Zr4Zn6Al3Sn3 (Fmmm)
functional: DFT (LDA)
remark: doubtful: it includes the strain energy of another functional's geometry
energy of mixing from Zr2Zn3Al3 and Zr2Zn3Sn3 in the Pmmm structure: -29.31 meV/atom

Zr2Zn3Al2Sn (F222)
functional: DFT (LDA)
remark: doubtful: it includes the strain energy of another functional's geometry
energy of mixing from Zr2Zn3Al3 and Zr2Zn3Sn3 in the Pmmm structure: -23.05 meV/atom